Calculated properties

Task: estimate the PBEsol result for Be$_{2}$Nb$_{2}$O$_{7}$ (P$\bar{1}$, no. 2).
Answer: shear modulus 83 GPa and Young's modulus 214 GPa

Q: What does PBEsol give for Hf$_{3}$Fe$_{2}$CuSn$_{3}$ (P$\bar{6}$2m, no. 189)?
A: The shear modulus is 66 GPa and the Young's modulus is 170 GPa.

Task: estimate the r2SCAN+U result for KCoPO$_{4}$·H$_{2}$O (Pc, no. 7).
Answer: shear modulus 26 GPa and Young's modulus 67 GPa

Q: What does r2SCAN give for NiBe$_{2}$ (P$\bar{3}$m1, no. 164)?
A: The shear modulus is 122 GPa and the Young's modulus is 297 GPa.

Q: What does r2SCAN give for ScZnPS (P3m1, no. 156)?
A: The shear modulus is 46 GPa and the Young's modulus is 117 GPa.

Task: estimate the r2SCAN+rVV10 result for AgZn$_{2}$GaS$_{4}$ (Pmn2$_{1}$, no. 31).
Answer: shear modulus 28 GPa and Young's modulus 74 GPa

Q: What does r2SCAN give for Sr2CaH6 (Pnma)?
A: The shear modulus is 28 GPa and the Young's modulus is 69 GPa.

Task: estimate the r2SCAN+rVV10 result for CaLaCuMnO6 (Pc).
Answer: shear modulus 89 GPa and Young's modulus 230 GPa

Task: estimate the r2SCAN result for Fe$_{2}$CuBe$_{2}$Al (P4/mmm, no. 123).
Answer: shear modulus 81 GPa and Young's modulus 204 GPa

Q: What does r2SCAN give for MgB$_{2}$C$_{4}$ (C2/c, no. 15)?
A: The shear modulus is 107 GPa and the Young's modulus is 263 GPa.

Task: estimate the r2SCAN result for Ta4H3 (I-43d).
Answer: shear modulus 60 GPa and Young's modulus 166 GPa

Q: What does r2SCAN give for Cu$_{2}$MgIn$_{2}$S$_{5}$ (Cm, no. 8)?
A: The shear modulus is 25 GPa and the Young's modulus is 67 GPa.